{"formula": "CaNaSbO4", "sg": "P4_122", "case": "(001) face, another termination", "xc": "DFT (r2SCAN)", "remark": "may be polar", "specific surface energy [J/m2]": 1.02}
{"formula": "CaCu2O2", "sg": "I41/amd", "xc": "the study of doping limits (r2SCAN, against HSE06's band edges)", "n-type doping limit below the CBM [eV]": 1.78}
{"formula": "MgCu5Ba6Li5Ge4Si2S24", "sg": "P2", "xc": "hybrid DFT (HSE06)", "theoretical direct gap E_g^dir [eV]": 2.11}
{"formula": "ordered Na2PdPtIn0.5Ga0.5", "sg": "P2/m", "xc": "DFT (r2SCAN)", "bulk elastic modulus [GPa]": 46}